We ran r2SCAN+rVV10 on the (100) facet of SrCo2N2 (I4/mcm) (12.0 Å film) and found that its work function is 3.34 eV.

When the (100) facet of SmNi2B2C (I4/mmm) (7.2 Å film) is calculated with SevenNet-0 (machine-learned potential), the surface energy is 1.54 J/m².

We ran r²SCAN on the neutral Cd_Pb defect (site 2 of 4) in Pb4Cd2SnTe7 (Cm) (42-atom cell) and found that its mean outward shift of the defect site's first shell of neighbours is -0.137 Å and its largest shift of a host atom is 0.139 Å.

When the Ga_Sn defect (next to 3 Ag and 6 Lu) in LuAgSn (P31m) (1 in 9) is calculated with r²SCAN, the substitution energy is 0.05 eV.